amorphous In-Ga-Zn oxide (In:Ga:Zn = 1:4:1), O atom (bonded to 1 In and 2 Ga; 3.20 Å from the defect) at interstitial H (charge -1; as a hydroxyl; nearest metals Ga at 2.4 Å, Ga at 2.7 Å, In at 2.8 Å, In at 3.0 Å and Ga at 3.1 Å); LAK on r²SCAN geometries (remark: such values missed their lab check; a learned potential made the glass; metals trap two of the electrons, and in HSE06 such forms are almost never as stable as charge +1); oxygen-17 quadrupolar coupling C_Q: 4.52 MHz
amorphous In-Ga-Zn oxide (In:Ga:Zn = 3:2:1), O atom (neighbours Ga at 1.91 Å (which has 5 O), Zn at 1.97 Å (4 O), Ga at 1.98 Å (4 O), In at 2.23 Å (6 O); 2.34 Å from the defect) at an O vacancy (charge 0; the missing O was bonded to 1 In, 2 Ga and 1 Zn; nearest metals In at 1.6 Å, Ga at 1.6 Å, Ga at 2.7 Å, Zn at 3.1 Å and Ga at 3.2 Å); HSE06 on r²SCAN geometries (remark: such values missed their lab check; a learned potential made the glass; the structure isn't a minimum in HSE06; the sign means little, as η is near 1); oxygen-17 quadrupolar coupling C_Q: -2.24 MHz; asymmetry η<sub>Q</sub> of the quadrupole coupling tensor: 0.83
amorphous InGaZnO_x (In/Ga/Zn molar ratio 1/2/1), O atom (neighbours Ga at 1.89 Å (which has 4 O), Ga at 1.94 Å (5 O), Ga at 1.95 Å (4 O); 3.29 Å from the defect) at an O vacancy (charge +2; the missing O was bonded to 1 In and 2 Ga; nearest metals Ga at 2.1 Å, Ga at 2.3 Å, In at 3.2 Å, In at 3.4 Å and Ga at 3.5 Å); HSE06 on r²SCAN geometries (remark: such values missed their lab check; a learned potential made the glass; the structure isn't a minimum in HSE06; includes a lasting rearrangement of the glass); oxygen-17 quadrupolar coupling C_Q: 6.07 MHz; asymmetry η<sub>Q</sub> of the quadrupole coupling tensor: 0.52
amorphous Ga-Zn-O with Ga:Zn = 1:5, O atom (bonded to 4 Zn; 2.82 Å from the defect) at interstitial H (charge -1; as H on metal; nearest metals Zn at 1.6 Å, Zn at 1.8 Å, Zn at 3.0 Å, Zn at 3.0 Å and Zn at 3.2 Å); LAK on r²SCAN geometries (remark: such values missed their lab check; a learned potential made the glass; usually not the lowest form at this charge); oxygen-17 quadrupolar coupling C_Q: -3.00 MHz
amorphous In-Ga-Zn oxide (In:Ga:Zn = 1:1:4), O atom (bonded to 1 In, 1 Ga and 2 Zn; 3.11 Å from the defect) at interstitial H (charge -1; as H on metal; nearest metals Zn at 1.6 Å, Zn at 1.7 Å, In at 2.9 Å, In at 2.9 Å and Zn at 3.0 Å); DFT-r2SCAN (remark: such values missed their lab check; a learned potential made the glass; usually not the lowest form at this charge); oxygen-17 quadrupolar coupling C_Q: 2.16 MHz; asymmetry η<sub>Q</sub> of the quadrupole coupling tensor: 0.81
amorphous In-Ga-Zn oxide (In:Ga:Zn = 3:1:1), O atom (bonded to 3 In and 1 Ga; 3.77 Å from the defect) at interstitial H (charge -1; as a hydroxyl; nearest metals Ga at 2.4 Å, In at 2.5 Å, In at 2.6 Å, Ga at 2.9 Å and In at 3.1 Å); HSE06 on r²SCAN geometries (remark: such values missed their lab check; a learned potential made the glass; it may ionize in a larger cell; metals trap two of the electrons, and in HSE06 such forms are almost never as stable as charge +1; includes a lasting rearrangement of the glass); oxygen-17 quadrupolar coupling C_Q: 2.45 MHz
amorphous Ga-Zn oxide (Ga:Zn = 1:1), O atom (bonded to 2 Ga and 1 Zn; 3.03 Å from the defect) at an O vacancy with one H 2.5 Å away (charge -1; as H on metal; the missing O was bonded to 1 Ga and 2 Zn; the metals nearest to the vacant site are Ga at 1.6 Å, Zn at 1.7 Å, Zn at 2.2 Å, Ga at 2.9 Å and Ga at 3.3 Å); DFT-r2SCAN (remark: such values missed their lab check; a learned potential made the glass; metals trap two of the electrons); oxygen-17 quadrupolar coupling C_Q: 5.25 MHz; asymmetry η<sub>Q</sub> of the quadrupole coupling tensor: 0.47
amorphous In-Zn oxide (In:Zn = 2:1), O atom (bonded to 3 In; 3.88 Å from the defect) at an O vacancy holding two H (charge +2; as one H on metal and a hydroxyl; the missing O was bonded to 2 In and 2 Zn; nearest metals Zn at 2.2 Å, In at 2.2 Å, Zn at 2.3 Å, In at 2.6 Å and In at 2.9 Å); HSE06 on r²SCAN geometries (remark: such values missed their lab check; a learned potential made the glass; includes a lasting rearrangement of the glass); oxygen-17 quadrupolar coupling C_Q: 3.81 MHz